Simulation summary

Si(001)/SiO2 interface, Si dangling bond (backed by three Si, a centre of the Pb family) near the interface, 0.9 Å into the Si from interface 1, total charge 0, reaction: Si-H + H′2 → Si-H′ + HH′
functional: r2SCAN+rVV10
remark: one path at one site in one model; the same calculation in HSE06 missed its lab check
initial-state energy E_IS referenced to the isolated neutral passivated dangling bond and H2(g): 0.00 eV
transition-state energy relative to the isolated neutral passivated site and gas-phase H2: 2.64 eV
relative energy of the final state (zero = neutral passivated site alone + H2 gas): 0.15 eV

an O dangling bond (backed by one Al) near the interface of amorphous Al2O3 on monolayer MoS2, 0.9 Å into the amorphous Al2O3 from interface 2, total charge 0, reaction: O-H + H′2 → O-H′ + HH′
functional: HSE06+D3(BJ)
remark: one path at one site in one model; not checked against measurements
initial-state energy E_IS referenced to the isolated neutral passivated dangling bond and H2(g): -0.03 eV
transition-state energy relative to the isolated neutral passivated site and gas-phase H2: 1.69 eV
relative energy of the final state (zero = neutral passivated site alone + H2 gas): -0.03 eV